Compound, Case, Theory, Remark, Reactive adsorption energy relative to the gas-phase molecule (negative = exothermic) [eV]
HCOOH adsorbed on the hydrogen-terminated Si₀.₅Ge₀.₅(100) surface with a (2×1) dimer reconstruction and a single H on each dimer atom, "coverage 0.82 per nm², reacted: CH3O2 (with H from the surface, on Si)", HSE06-D3//r2SCAN+rVV10, not checked against measurements; one random arrangement of the alloy; other products may be lower, -1.10
adsorbed AsH₃ on a bare β-Ga₂O₃ (010) surface, "coverage 0.73 per nm², reacted: split into AsH2 (on Ga) and H (on O), 1 As-H bond opened", RPBE-D3//r2SCAN+rVV10, "not checked against measurements; the surface is metastable, as it has a lower form; other products may be lower", -1.94
"Sn(NMe2)4 adsorbed on bare Si(100), with buckled dimers (p(2×2))", "coverage 0.85 per nm², reacted: split into SnC6H18N3 (on Si) and C2H6N (on Si), 1 Sn-N bond opened", r2SCAN+rVV10, this method missed its lab check; other products may be lower, -6.16
"RuO₄ on a clean germanium (100) surface, p(2×2) reconstruction with asymmetric (buckled) dimers", "coverage 0.78 per nm², reacted: its Ru on 1 Ge, 3 of its O on 1 Ge, 1 of its O on 2 Ge, inserted into a surface bond, and in the surface 2 Ge-Ge bonds opened", r2SCAN+rVV10, this method missed its lab check; other products may be lower, -3.58